Calculated properties

Calculations on CH3CCH3 on tetragonal WSi2(112) with Si termination with optB88-vdW//rev-vdW-DF2 (remark: the same calculation in rev-vdW-DF2 missed its lab check) yield a ΔE_f [CH4(g)/H2(g) reference] of 1.81 eV.